{"compound": "3C-SiC", "system": "+1.5% biaxial strain in the (110) plane", "lab value": "unstrained SiC (3C, F-43m): electronic permittivity = 6.38 (298 K); unstrained SiC (cubic, F-43m): refractive index = 2.65 (at 589 nm)", "method": "DFT (PBE)", "lowest q = 0 optical phonon frequency ν_opt (minus sign if imaginary) [cm⁻¹]": 742.5, "average high-frequency dielectric constant": 7.039, "n_avg (long-wavelength limit, mean over directions)": 2.653}
{"compound": "tetragonal In3PAs2", "space_group": "I-4m2, tetragonal", "method": "DFT (PBEsol)", "lowest q = 0 optical phonon frequency ν_opt (minus sign if imaginary) [cm⁻¹]": 48.46}
{"compound": "monoclinic Ge3Si", "space_group": "C2/m, monoclinic", "system": "-0.8% biaxial strain in the (100) plane", "method": "PET-OMAD-S (machine-learned potential)", "lowest q = 0 optical phonon frequency ν_opt (minus sign if imaginary) [cm⁻¹]": 79.01}
{"compound": "6H-ZnS", "space_group": "P63mc", "method": "Stillinger-Weber (force field)", "lowest q = 0 optical phonon frequency ν_opt (minus sign if imaginary) [cm⁻¹]": 39.01}
{"compound": "rhombohedral V2WTa2C5", "space_group": "R-3m, rhombohedral", "method": "MACE-MPA-0 (machine-learned potential)", "lowest q = 0 optical phonon frequency ν_opt (minus sign if imaginary) [cm⁻¹]": -32.03}
{"compound": "NiAs-type NiBi", "method": "MACE-MPA-0 (machine-learned potential)", "lowest q = 0 optical phonon frequency ν_opt (minus sign if imaginary) [cm⁻¹]": 86.64}
{"compound": "tetragonal TiTaRu2", "space_group": "P4/mmm, tetragonal", "system": "at 4 GPa", "method": "DFT (PBEsol)", "lowest q = 0 optical phonon frequency ν_opt (minus sign if imaginary) [cm⁻¹]": 134.7}
{"compound": "tetragonal K2Na3F5", "space_group": "I4/mmm, tetragonal", "method": "DFT (PBEsol)", "lowest q = 0 optical phonon frequency ν_opt (minus sign if imaginary) [cm⁻¹]": 61.86, "average high-frequency dielectric constant": 1.961, "n_avg (long-wavelength limit, mean over directions)": 1.400, "extraordinary minus ordinary refractive index": -0.012}
{"compound": "InGaN2", "space_group": "P3m1", "method": "DFT (LDA)", "lowest q = 0 optical phonon frequency ν_opt (minus sign if imaginary) [cm⁻¹]": 103.8}
{"compound": "monoclinic GaSe", "space_group": "C2/m, monoclinic", "method": "DFT (LDA)", "remark": "doubtful: it relaxed to a cell whose proportions differ from the given one's by over 8%", "lowest q = 0 optical phonon frequency ν_opt (minus sign if imaginary) [cm⁻¹]": 94.85}
{"compound": "FeNi2", "space_group": "I4/mmm", "method": "CHGNet 0.3.0 (machine-learned potential)", "lowest q = 0 optical phonon frequency ν_opt (minus sign if imaginary) [cm⁻¹]": 117.2}
{"compound": "orthorhombic RbB3C5", "space_group": "Amm2, orthorhombic", "method": "SevenNet-l3i5 (machine-learned potential)", "lowest q = 0 optical phonon frequency ν_opt (minus sign if imaginary) [cm⁻¹]": 51.42}
{"compound": "hexagonal NaMgP", "space_group": "P63mc, hexagonal", "system": "+1.5% biaxial strain in the (0001) plane", "method": "DFT (LDA)", "lowest q = 0 optical phonon frequency ν_opt (minus sign if imaginary) [cm⁻¹]": 64.29}
{"compound": "hexagonal-diamond Ge", "method": "PW91", "lowest q = 0 optical phonon frequency ν_opt (minus sign if imaginary) [cm⁻¹]": 50.29}
{"compound": "trigonal Al2AsSb", "space_group": "P3m1, trigonal", "method": "DFT (PBE)", "lowest q = 0 optical phonon frequency ν_opt (minus sign if imaginary) [cm⁻¹]": 56.30}
{"compound": "rhombohedral CoNiAl3", "space_group": "R3m, rhombohedral", "method": "EAM (force field)", "lowest q = 0 optical phonon frequency ν_opt (minus sign if imaginary) [cm⁻¹]": 102.2}
{"compound": "monoclinic AgIn", "space_group": "C2/m, monoclinic", "system": "-3.6% biaxial strain in the (001) plane, other dimensions held", "method": "DFT (PBEsol)", "lowest q = 0 optical phonon frequency ν_opt (minus sign if imaginary) [cm⁻¹]": 72.90}
{"compound": "cubic Cs2TiCl6", "space_group": "Fm-3m, cubic", "method": "DFT (PBE)", "lowest q = 0 optical phonon frequency ν_opt (minus sign if imaginary) [cm⁻¹]": 43.42}
{"compound": "2H-ScCuO2", "space_group": "P63/mmc", "system": "-2.4% biaxial strain in the (10-10) plane", "method": "DFT (PBEsol)", "lowest q = 0 optical phonon frequency ν_opt (minus sign if imaginary) [cm⁻¹]": 27.57}
{"compound": "TaTiAl2", "space_group": "I4/mmm", "method": "PET-OMat-S (machine-learned potential)", "lowest q = 0 optical phonon frequency ν_opt (minus sign if imaginary) [cm⁻¹]": 112.5}
{"compound": "tetragonal NiAl", "space_group": "P4/mmm, tetragonal", "system": "on the lattice of TiAl", "method": "EAM (force field)", "lowest q = 0 optical phonon frequency ν_opt (minus sign if imaginary) [cm⁻¹]": 92.37}
{"compound": "monoclinic In2ScAlN4", "space_group": "Cm, monoclinic", "method": "PET-MAD-S 1.6 (machine-learned potential)", "lowest q = 0 optical phonon frequency ν_opt (minus sign if imaginary) [cm⁻¹]": 106.4}
{"compound": "trigonal Hg4SSe2Te", "space_group": "P3m1, trigonal", "method": "DFT (r2SCAN)", "lowest q = 0 optical phonon frequency ν_opt (minus sign if imaginary) [cm⁻¹]": 15.23}
{"compound": "orthorhombic B8N6PAs", "space_group": "Pmm2, orthorhombic", "method": "GFN1-xTB (tight binding)", "lowest q = 0 optical phonon frequency ν_opt (minus sign if imaginary) [cm⁻¹]": -319.9}